DFT results

* the gas-phase dissociative electron attachment e⁻ + SiMe3(OAc) → SiMe2(OAc)⁻ (rearranged) + CH3: B2GP-PLYP-D3(BJ)//ωB97X-D3(BJ) (remark: not checked against measurements) reaction threshold energy from thermochemistry at 0 K 2.66 eV
* polar dissociation of an isolated Mo(CO)4(NH3) molecule to Mo(CO)3(NH3)⁻ and CO⁺ by electron impact: ωB97M-V//ωB97X-D3(BJ) (remark: not checked against measurements) reaction threshold energy from thermochemistry at 0 K 15.06 eV
* dissociation of an isolated Co(O)H molecule into CoO and H⁻ upon capture of a free electron: ωB97M-V//ωB97X-D3(BJ) (remark: not checked against measurements; the double hybrid and the other functionals disagree) reaction threshold energy from thermochemistry at 0 K 1.66 eV
* gas-phase dissociative ionization e⁻ + InHMeCl → InMeCl⁺ + H + 2 e⁻: CCSD(T)//ωB97X-D3(BJ) (remark: not checked against measurements) reaction threshold energy from thermochemistry at 0 K 9.86 eV